{"formula": "amorphous Si3N4 with 4.3 NH2 and 4.3 NH per nm²", "case": "etch step (*N)2SiF2 + HF(g) + HF(g) → (*N)SiF3 + *NH + HF(g) (HF breaking the Si-N back bond, with a second HF as the proton's relay; once the site has reacted with 1 HF), at the Si that starts bonded to F at 1.59, F at 1.61, N at 1.73 and N at 1.75 Å, whose 1.73 Å bond breaks, 1.16 nm² cell", "xc": "rev-vdW-DF2//r2SCAN+rVV10", "remark": "not checked against measurements; a better way to the gas may need less; its edge-sharing tetrahedra may be unusually reactive; one patch of a glass that a learned potential made; one site of one small amorphous model; the surface is metastable, as it has a lower form", "desorption energy E_des of the volatile product [eV]": 0.75}